a free-standing (112) film of 7 cation layers cut from tetragonal (P42/nmc) Hf0.5Zr0.5O2, indexed on a 3.6 × 3.6 × 5.2 Å cell, Hf and Zr in alternate planes, bare | r2SCAN+rVV10 (remark: not checked against measurements; it may have no barrier to the lower form; only metastable) | average bond length d$_{avg}$ in cation layer 7 counted from the side where the vacuum level is higher: 2.073 angstrom